{"compound": "monoclinic UFeGe", "space_group": "P21/m", "system": "(11-2) surface", "method": "DFT-r2SCAN", "work function [eV]": 3.75}
{"compound": "Th2PbC", "space_group": "R-3m", "system": "(10-17) surface", "method": "DFT-r2SCAN", "work function [eV]": 3.16}